DFT results

InS₆Sb₃ (P2₁/m) | r²SCAN + spin-orbit coupling (remark: The undoped crystal's own electrons and holes change the coefficient by 10 μV/K or more up to 10¹⁸ per cm³ at 900 K, and the second set's often at heavier doping and lower temperature too. Those values hang on the gap, and on giving electrons and holes the same relaxation time. r2SCAN usually makes a gap too narrow. HSE06 gives these bands a gap of 1.73 eV) | undoped conductivity over relaxation time (best conducting, 600 K): 9.4e-05 ×10¹⁸ per Ω m s | undoped conductivity over relaxation time (second, 600 K): 1.3e-05 ×10¹⁸ per Ω m s | undoped conductivity over relaxation time (third, 600 K): 5.5e-06 ×10¹⁸ per Ω m s